Computed values

We ran r2SCAN+rVV10 on a 6R-CaSi2(01-12) slab (No. 166) and found that its surface energy is 1.1 J/m2.
When the (110) surface of Co2TiGe (Fm-3m) is calculated with DFT (r2SCAN) (remark: on (110), with the saddle 0.40 eV below the gas), the barrier to splitting gaseous NH3 in r2SCAN is 0.00 eV.